Computed values

dimagnesium tricarbide (C2/m, no. 12)
functional: PBEsol
mean nearest-neighbor distance dNN(C): 1.328 Å